An O atom (of a hydroxyl; neighbours Ga at 1.90 Å (which has 4 O), Zn at 2.19 Å (4 O), Zn at 2.41 Å (4 O); H at 0.991 Å; 0.99 Å from the defect) at interstitial H (charge +1; as a hydroxyl; nearest metals Zn at 2.4 Å, Ga at 2.5 Å, Zn at 2.6 Å, Zn at 2.6 Å and Zn at 2.8 Å) in amorphous oxide of Ga and Zn in the atomic ratio 1:5 was studied in LAK with a full core hole on r2SCAN geometries (remark: such values missed their lab check; a learned potential made the glass; includes a lasting rearrangement of the glass), where its ΔE<sub>onset</sub> (O K-edge XAS, relative to the same atom without the defect) equals 1.09 eV and its O K-edge XAS spectral centroid relative to that of the same atom in the absence of the defect equals 1.02 eV.

An O atom (of a hydroxyl; neighbours Ga at 1.89 Å (which has 4 O), In at 2.17 Å (5 O); H at 0.977 Å; 0.98 Å from the defect) at interstitial H (charge +1; as a hydroxyl; nearest metals Ga at 2.5 Å, Ga at 2.7 Å, In at 2.8 Å, Ga at 3.3 Å and Ga at 3.9 Å) in low-density amorphous structure of InGaZnO<sub>4</sub> at 4.75 grams per cubic centimetre was studied in LAK with a full core hole on r2SCAN geometries (remark: such values missed their lab check; a learned potential made the glass; includes a lasting rearrangement of the glass), where its ΔE<sub>onset</sub> (O K-edge XAS, relative to the same atom without the defect) equals 1.35 eV and its O K-edge XAS spectral centroid relative to that of the same atom in the absence of the defect equals 0.97 eV.